{"compound": "diamond cubic Si", "system": "(Au_Si–B_Si) defect complex, charge +1, spin 1/2, about C3v symmetry, nucleus: Si with 4 Si at 2.35 to 2.39 Å, 3.61 Å from the atom with the most spin, mean of 3 alike", "method": "HSE06", "remark": "sensitive to the k-mesh; the isotropic part lacks core polarization", "Si-29 contact hyperfine constant [MHz]": -30.7, "anisotropic part b of the silicon-29 hyperfine interaction (where A∥ = a + 2b) [MHz]": -6.62}